Calculated properties

According to r2SCAN+U, YBi7W2Te2O24 [P1] has a bulk modulus K of 84 GPa.

At the r2SCAN+rVV10 level, the (10-2) face of LiSr3AlSb2Se2 [P21/c] shows a surface energy σ of 0.60 J/m^2.

According to r2SCAN+rVV10, RbNaCdTe2 [Cmc21] has a bulk modulus K of 22 GPa.

According to RPA on RPBE's orbitals, for r2SCAN+rVV10's lowest face, Bi2OS2 [P4/nmm] has a RPA surface energy of 0.25 J/m^2.

According to r2SCAN+U+rVV10, CaMo3F20 [P-1] has an atomic volume of 13.8 Å³ per atom.

At the r2SCAN+rVV10 level, BaSc3Bi [I4/mmm] shows a theoretical E_gap of 0.00 eV.

At the r2SCAN+rVV10 level, Cs2Sc5S6 [R-3m] shows an atomic volume of 23.3 Å³ per atom.

At the r2SCAN+rVV10 level, Ta2CS2 [P63mc] shows a density ρ of 9.10 g/cm³, an energy relative to competing phases of 14 meV atom⁻¹, a cohesive energy (E_coh) of 7.19 eV atom⁻¹ and a total DOS at the Fermi energy of 0.27 per eV per atom.

According to r²SCAN, the (021) face of Lu2Mo3O12 [C2/c] (remark: perhaps lowered by a distortion) has a surface energy σ of 0.56 J/m^2.

According to r2SCAN+rVV10, the (101) face of PbCdBr4 [I41/a] has a surface energy σ of 0.26 J/m^2.

At the a hydrogen-like model (on r2SCAN's band mass) level, Hf_Ga in SrLaGaO4 [Cmcm] (remark: a hydrogen-like estimate) shows a donor level below the CBM (HSE06) of 0.00 eV and a HSE06 trap depth of the deepest defect level, relative to the nearest band edge of 0.00 eV.

At the r2SCAN+rVV10 level, GeSi5C6 [P3m1] shows a density ρ of 3.74 g/cm³, an energy relative to competing phases of 65 meV atom⁻¹ and a cohesive energy (E_coh) of 6.40 eV atom⁻¹.

According to r²SCAN, Zn21S20 [Cm] has a bulk modulus K of 73 GPa.

At the r²SCAN level, Zn3Ge7P6 [P-4m2] shows an atomic volume of 20.6 Å³ per atom.

According to r²SCAN, TiRhZn [P-3m1] has a density ρ of 8.30 g/cm³, an energy relative to competing phases of 26 meV atom⁻¹, a cohesive energy (E_coh) of 4.51 eV atom⁻¹ and a total DOS at the Fermi energy of 0.46 per eV per atom.

According to r2SCAN+rVV10, KNaBa4As2O [I4/mcm] has an atomic volume of 37.3 Å³ per atom.